Simulation summary

Calculations on monoclinic Ti5Hg3Br4Cl6 in Cm with rev-vdW-DF2 yield a volume of 25.6 Å³/atom.

Calculations on the (013) surface plane of monoclinic WY2O6 in P2/c with r²SCAN yield a surface energy of 0.95 J/m2.

With the study of doping limits (r²SCAN, against HSE06's band edges), we obtain for orthorhombic DyLaO3 in Pnma a n-type doping limit below the conduction-band bottom of 1.02 eV.

Calculations on tetragonal SnBe3Hg4Te8 in P-4 with r²SCAN+rVV10 yield a formation energy of -0.18 eV/atom.